Computed values

Calculations on lutetium pyrosilicate [No. 96] with r²SCAN (remark: signs depend on the cell's orientation) yield a Pockels coefficient (r41) of 0.02 pm/V.
With r²SCAN, we obtain for Si2(CN2)N2 [No. 41] (remark: signs depend on the cell's orientation) a Pockels coefficient (r51) of -0.25 pm/V and a Pockels coefficient (r13) of -0.13 pm/V.
With r²SCAN, we obtain for ZnAl2GeN4 [I-42m] (remark: signs depend on the cell's orientation) a Pockels coefficient (r41) of -0.16 pm/V and a Pockels coefficient (r63) of -0.11 pm/V.
Calculations on MgGa2GeN4 [I-42m] with r²SCAN (remark: signs depend on the cell's orientation) yield a Pockels coefficient (r41) of 0.07 pm/V and a Pockels coefficient (r63) of 0.02 pm/V.
With r²SCAN, we obtain for CaAlSiN3 [P21] (remark: signs depend on the cell's orientation) a Pockels coefficient (r32) of -0.14 pm/V.
With r²SCAN, we obtain for LiSi2N3 [Cmc21] (remark: signs depend on the cell's orientation) a Pockels coefficient (r42) of 0.12 pm/V, a Pockels coefficient (r23) of 0.11 pm/V, a Pockels coefficient (r51) of -0.04 pm/V and a Pockels coefficient (r13) of -0.03 pm/V.
Calculations on Al2CS [P-4m2] with r²SCAN (remark: signs depend on the cell's orientation) yield a Pockels coefficient (r51) of -0.36 pm/V and a Pockels coefficient (r13) of -0.36 pm/V.
With r²SCAN, we obtain for SiC [P63mc] (remark: signs depend on the cell's orientation) a Pockels coefficient (r51) of 0.29 pm/V, a Pockels coefficient (r13) of 0.29 pm/V and a Pockels coefficient (r33) of -0.23 pm/V.
With r²SCAN, we obtain for CaAl2SiN4 [Pmn21] (remark: signs depend on the cell's orientation) a Pockels coefficient (r23) of 0.38 pm/V, a Pockels coefficient (r42) of 0.30 pm/V, a Pockels coefficient (r33) of -0.13 pm/V, a Pockels coefficient (r51) of -0.08 pm/V and a Pockels coefficient (r13) of -0.07 pm/V.
With r²SCAN, we obtain for GaSi3C3N [No. 6] (remark: signs depend on the cell's orientation) a Pockels coefficient (r23) of -0.09 pm/V, a Pockels coefficient (r42) of -0.05 pm/V, a Pockels coefficient (r51) of 0.04 pm/V and a Pockels coefficient (r13) of -0.03 pm/V.
Calculations on Cu2Al2Se3S [C2] with r²SCAN (remark: signs depend on the cell's orientation) yield a Pockels coefficient (r43) of -0.41 pm/V, a Pockels coefficient (r41) of -0.39 pm/V, a Pockels coefficient (r12) of 0.36 pm/V and a Pockels coefficient (r32) of -0.34 pm/V.
With r²SCAN, we obtain for Ga2AlN3 [No. 44] (remark: signs depend on the cell's orientation) a Pockels coefficient (r23) of -0.20 pm/V, a Pockels coefficient (r51) of 0.18 pm/V, a Pockels coefficient (r42) of -0.17 pm/V, a Pockels coefficient (r13) of 0.12 pm/V and a Pockels coefficient (r33) of -0.02 pm/V.
Calculations on wurtzite AlN [P63mc] with r²SCAN (remark: signs depend on the cell's orientation) yield a Pockels coefficient (r13) of -0.70 pm/V and a Pockels coefficient (r51) of -0.47 pm/V.
With r²SCAN, we obtain for beryllium sulfide [No. 186] (remark: signs depend on the cell's orientation) a Pockels coefficient (r33) of 0.29 pm/V, a Pockels coefficient (r13) of -0.14 pm/V and a Pockels coefficient (r51) of -0.14 pm/V.
With r²SCAN, we obtain for KLiSi2O5 [No. 4] (remark: signs depend on the cell's orientation) a Pockels coefficient (r22) of -0.30 pm/V.
Calculations on ordered Ga0.5Al0.5N [No. 26] with r²SCAN (remark: signs depend on the cell's orientation) yield a Pockels coefficient (r51) of -0.27 pm/V and a Pockels coefficient (r42) of -0.21 pm/V.
With r²SCAN, we obtain for Al4CO4 [Cmc21] (remark: signs depend on the cell's orientation) a Pockels coefficient (r23) of -0.40 pm/V, a Pockels coefficient (r33) of 0.40 pm/V, a Pockels coefficient (r51) of 0.19 pm/V, a Pockels coefficient (r13) of -0.17 pm/V and a Pockels coefficient (r42) of 0.02 pm/V.
Calculations on NaSnN [No. 186] with r²SCAN and r²SCAN+rVV10 (remark: signs depend on the cell's orientation) yield a Pockels coefficient (r33) of 0.01 pm/V.
Calculations on metanatrolite (Na2Al2Si3O10) [No. 5] with r²SCAN (remark: signs depend on the cell's orientation) yield a Pockels coefficient (r22) of -0.02 pm/V.
Calculations on AgAl5S8 [No. 216] with r²SCAN (remark: signs depend on the cell's orientation) yield a Pockels coefficient (r41) of -0.22 pm/V.
Calculations on Cu2AlBSe4 [No. 82] with r²SCAN (remark: signs depend on the cell's orientation) yield a Pockels coefficient (r63) of 0.01 pm/V.
Calculations on ordered Ba0.5Ca1.5Si5O3N6 [No. 1] with r²SCAN (remark: signs depend on the cell's orientation) yield a Pockels coefficient (r11) of 0.29 pm/V.
Calculations on Al3AsSe3 [No. 8] with r²SCAN and r²SCAN+rVV10 (remark: signs depend on the cell's orientation) yield a Pockels coefficient (r21) of 0.34 pm/V, a Pockels coefficient (r62) of 0.27 pm/V and a Pockels coefficient (r33) of -0.24 pm/V.
With r²SCAN, we obtain for AlPO4 [I-4] (remark: signs depend on the cell's orientation) a Pockels coefficient (r41) of -0.50 pm/V, a Pockels coefficient (r63) of -0.41 pm/V, a Pockels coefficient (r13) of -0.24 pm/V and a Pockels coefficient (r51) of -0.05 pm/V.